Computed values

compound  symmetry  system  theory  remark  surface formation energy [J m⁻²]
Ni2 Pt1 Ti1(010) surface  Cmcm  without spin polarization  r2SCAN  -  2.4
Tc1 Th1(010) surface  Cmcm  -  r2SCAN  -  0.9
Cd1 Ge1 In2 P4(001) surface  I-42m  -  r²SCAN+rVV10  may be polar  1.0
B2 C2 La1(001) surface  P4/mbm  -  r2SCAN  -  1.5